Simulation summary

r²SCAN predicts that cubic FeCo2Zn intermetallic (Fm-3m) has a volume of 11 Å³/atom.
rigid-ion Morse (force field) gives orthorhombic CaMgSn2O6 (calcium magnesium tin oxide) (Amm2) (1 + 1 superlattice) a volume of 12 Å³/atom.
r2SCAN+SOC predicts that hexagonal Hf2AgN (hafnium silver nitride) (P63/mmc) has a volume of 16 Å³/atom.
MACE-MPA-0 (machine-learned potential) gives tetragonal MgTaPtAu intermetallic (P4/mmm) (2 + 2 superlattice) a volume of 17 Å³/atom.
PET-OMat-S (machine-learned potential) predicts that trigonal Cs2MnCdBr6 (cesium manganese cadmium bromide) (P-3m1) (1 + 1 superlattice) has a volume of 36 Å³/atom.
SevenNet-0 (machine-learned potential) predicts that tetragonal AlGaTe2 (aluminum gallium telluride) (P4/mmm) (3 + 3 superlattice) has a volume of 28 Å³/atom.
r²SCAN gives tetragonal MnPtNi6 intermetallic (P4/mmm) (1 + 1 superlattice) (remark: doubtful) a volume of 12 Å³/atom.
MACE-MPA-0 (machine-learned potential) gives orthorhombic CrFeIrPt intermetallic (Pmm2) (2 + 2 superlattice) (remark: not the ground state) a volume of 14 Å³/atom.